Computed values

1. hexagonal RbTaBr₃ [#194], at the lattice parameters of RbVBr₃: r²SCAN (remark: doubtful: a missing or small moment may come from starting with too little spin, or none) mean density of states in a window of roughly ±0.2 eV centred on E_F 1.492 states/eV per atom
2. monoclinic Ti₂Pd₃Au₄ [#12], at the lattice parameters of Hf₂Pd₃Au₄: HISS+SOC mean density of states in a window of roughly ±0.2 eV centred on E_F 0.302 states/eV per atom